First-principles data

r2SCAN meta-GGA gives Na5OsO6 (#12) a mean Bader charge (Na) of 0.87 e, a mean Bader charge (Os) of 2.74 e and a mean Bader charge (O) of -1.18 e. r2SCAN meta-GGA predicts that Rh6AuZn5 (Immm) has a mean Bader charge (Rh) of -0.35 e, a mean Bader charge (Au) of -0.33 e and a mean Bader charge (Zn) of 0.48 e. r2SCAN meta-GGA gives Pt4GaGe (#123) a mean Bader charge (Pt) of -0.45 e, a mean Bader charge (Ga) of 0.94 e and a mean Bader charge (Ge) of 0.88 e. r2SCAN meta-GGA predicts that Mg3Ni (#62) has a mean Bader charge (Mg) of 1.35 e and a mean Bader charge (Ni) of -4.05 e. r2SCAN meta-GGA predicts that CaNiCuP2 (#119) has a mean Bader charge (Ca) of 1.38 e, a mean Bader charge (Ni) of 0.00 e, a mean Bader charge (Cu) of 0.18 e and a mean Bader charge (P) of -0.79 e. r2SCAN meta-GGA predicts that Ca3Mg2Pt3In (#38) has a mean Bader charge (Ca) of 1.37 e, a mean Bader charge (Mg) of 1.44 e, a mean Bader charge (Pt) of -2.37 e and a mean Bader charge (In) of 0.10 e. r2SCAN meta-GGA predicts that Bi5Nb2O12 (C2/m) has a mean Bader charge (Bi) of 1.99 e, a mean Bader charge (Nb) of 2.62 e and a mean Bader charge (O) of -1.26 e. r2SCAN meta-GGA predicts that MgHfZr2 (R-3m) has a mean Bader charge (Mg) of 0.96 e, a mean Bader charge (Hf) of 0.14 e and a mean Bader charge (Zr) of -0.52 e. r2SCAN meta-GGA gives Gd2FeCo2 (#71) a mean Bader charge (Gd) of 1.25 e, a mean Bader charge (Fe) of -0.46 e and a mean Bader charge (Co) of -1.02 e. r²SCAN+rVV10 predicts that alpha-SnSe has a mean Bader charge (Sn) of 0.87 e and a mean Bader charge (Se) of -0.87 e. r2SCAN meta-GGA predicts that Zr3Ti4As4 (#71) has a mean Bader charge (Zr) of 1.24 e, a mean Bader charge (Ti) of 0.97 e and a mean Bader charge (As) of -1.90 e. r2SCAN meta-GGA predicts that Ta3Mn2Rh (#123) has a mean Bader charge (Ta) of 0.85 e, a mean Bader charge (Mn) of -0.70 e and a mean Bader charge (Rh) of -1.16 e.